A He_i center in pentatitanium trisilicide (space group P63/mcm, no. 193) was studied in r2SCAN, where its single-atom helium binding energy in the host equals -2.22 eV, its effective volume of one added helium atom equals 4.7 Å^3 and its change in total magnetic moment of the cell on adding one He atom equals 0.00 μB.
Within r2SCAN+U, Mn2SiO4 (space group Pnma) is found to have a ΔEf of -2.53 eV/atom. In the lab, Mn2SiO4 (Pnma) shows a formation enthalpy of -1730.5 kJ/mol (298 K).
TiCoNi2 (space group Amm2, no. 38) was studied in r2SCAN, where its crystal elongation from the Wulff construction equals 1, its flatness of the Wulff polyhedron equals 1.04, its mean specific surface energy of the Wulff polyhedron equals 2.595 J m⁻², its formation energy E_f of 5 nm NPs equals -0.114 eV/atom and its sphericity of the Wulff shape equals 0.96.
Within r2SCAN+rVV10, Sc4As3Se (space group Cmmm, no. 65) is found to have a theoretical bandgap of 0.00 eV.
Hf5NbSi4 (space group P4/m) was studied in r2SCAN, where its volume per atom equals 17.6 Å^3/atom.
Within r2SCAN, the Mo2Ni3Si (11-20) surface (space group P63/mmc, no. 194) is found to have a work function φ of 4.58 eV.
the barium trisulfide (001) surface (space group P-421m, no. 113) (slab: large) was studied in the study of adsorption in HSE06 (starting from r2SCAN+rVV10's structures), where its Ead of H using HSE06 equals 0.17 eV.
Within r2SCAN+rVV10, Ba2LaNbO6 (space group C2/m, no. 12) is found to have a ρ_calc of 6.24 g/cc, an E_hull (compound itself excluded from the hull) of -20 meV atom⁻¹ and a cohesion energy of 6.61 eV/atom.
Within r2SCAN+rVV10, the Sr3Ni2Ga9 (130) surface (space group Immm, no. 71) (without spin polarization) is found to have a work function φ of 3.65 eV.
Within PBEsol, the (210) surface of PtO (space group P42/mmc) is found to have a work function φ of 5.69 eV.
Within r2SCAN, La2Cu2Ag (space group Cmmm, no. 65) is found to have a G-modulus of 17 GPa and an elastic modulus of 47 GPa.
Within r2SCAN+rVV10, against HSE06's band edges, Tl on Pb's site in K2Pb3I8 (space group C2/m) is found to have an ionisation energy of the defect's deepest level with respect to the closer band edge of 1.25 eV and a dopant acceptor ionisation energy from the valence-band edge of 1.25 eV.
The (001) surface of Cr3AlB4 (space group Pmmm) was studied in r2SCAN, where its energy of hydrogen adsorption with the regularized-restored SCAN (r²SCAN) functional equals -0.47 eV, its energy of adsorption of OH (r²SCAN meta-GGA) equals -1.838 eV and its atomic hydrogen adsorption energy minus OH adsorption energy from the r²SCAN meta-GGA equals 1.37 eV.
Within r2SCAN, Sc7GeS5 (space group Cmcm, no. 63) is found to have a magnetic moment of 0.00 μB per atom.
Within HSE06, LiTaO2 (space group P63/mmc, no. 194) is found to have a theoretical bandgap of 2.68 eV.
Within r2SCAN, the (010) surface of VO(AsO4) (space group P21/c) is found to have a χ (semilocal DFT) of 5.93 eV and a semilocal IP of 8.57 eV.
Within r2SCAN, Nb36Ga17GeC18 (space group P-6m2) is found to have a ΔEf of -0.60 eV/atom.
Within r2SCAN, Mn2FeGaN (space group C2/m, no. 12) is found to have a magnetic moment of 0.00 μB per atom.
Within r2SCAN, the HfTi2 (10-11) surface (space group P6/mmm, no. 191) is found to have an adsorption energy of intact H2O (r²SCAN) of -1.01 eV.
ZnGa2GeN4 (space group Pmn21, no. 31) was studied in r2SCAN, where its volume per atom equals 11.4 Å^3/atom.
A F_i center in Hf2ZrNi4Si4 (space group Immm, no. 71) was studied in r2SCAN, where its single-atom fluorine binding energy in the host equals 0.47 eV, its effective volume of one added fluorine atom equals 10.6 Å^3 and its change in total magnetic moment of the cell on adding one F atom equals 0.00 μB.
Within r2SCAN, Fe3Pd13 (space group P4/mmm, no. 123) is found to have a ρ_calc of 11.07 g/cc, an E_hull (compound itself excluded from the hull) of 14 meV atom⁻¹, a cohesion energy of 4.33 eV/atom and a DOS at EF of 0.75 per eV per atom.
ordered Ti2Ga0.5Al0.5N (space group P-6m2, no. 187) was studied in HSE06, where its ΔEf equals -1.27 eV/atom.
calcium metagermanate garnet was studied in r2SCAN, where its ρ_calc equals 4.41 g/cc, its E_hull (compound itself excluded from the hull) equals -9 meV atom⁻¹ and its cohesion energy equals 5.43 eV/atom. Experimentally, it has a density of 4.44 g/cm³ (garnet).